r²SCAN+U gives the (111) surface of Na3Cu2FeO6 (space group C2/m) a surface energy of 1.03 J/m2.

DFT (r2SCAN) gives Ca8Mn3N8 (space group C2/m, No. 12) a transmittance of daylight through a film 10 nm thick of 63 %, a plasmonic quality −ε1/ε2 at 633 nm of 0.00, a reflectance at 633 nm of 24 %, a contrast of the reflectance between polarisations at 633 nm of 6 points, a mean ε2 of the transitions between bands from 800 to 2500 nm of 2.6 and a mean absorption of a small sphere in water from 700 to 1350 nm of 3.8 μm² per μm³.

r²SCAN+rVV10, from the Fermi surface gives PdAgTl (space group P63/mmc) a mean plasma frequency of 7.43 eV.

phonons at Γ and the response to a field (r²SCAN) gives LaBiO4 (space group C2/c) a static permittivity, as AMSET was given it of 17.4 and a polar phonon's effective energy of 53 meV.

DFT (r2SCAN) gives YSbO4 (space group P2_1/c, No. 14) an energy of formation of -2.56 eV/atom.

DFT (r2SCAN) gives YMg4Pd (space group Cmcm) a density of 3.57 g/cm³, an energy above competing phases of 33 meV/atom, a cohesive energy of 2.84 eV/atom and a states at Fermi level of 0.54 per eV per atom.

DFT (r2SCAN) predicts that the (023) surface plane of Nb2Cr2C3 (space group Cmcm, No. 63) has a surface energy of 2.10 J/m2.

DFT (r2SCAN) predicts that the (110) surface of Sc4S3 (space group I-43d) has a surface energy of 0.98 J/m2.

DFT (r2SCAN) predicts that D03 Ta3W has a width of the hyperbolic range of photon energy of 0.00 eV, a chroma C* of 1, a lightness L* of 73, a redness a* of 0.00, a yellowness b* of -1 and a least plasma energy over polarisations of 8.36 eV.

DFT (r2SCAN) gives Zn2Al4Si5O18 (space group Cccm, No. 66) a volume of 13.5 Å³/atom.

DFT (r2SCAN) gives Zr4Ta2C5 (space group C2/m, No. 12) a phonon-limited resistivity at 300 K along the best direction in r2SCAN of 17.91 μΩ cm.

hybrid DFT (HSE06) predicts that Zn2WO4 (space group C2/c, No. 15) has a birefringence at 248 nm on HSE06's bands of 0.436 and a refractive index at 248 nm on HSE06's bands of 2.15.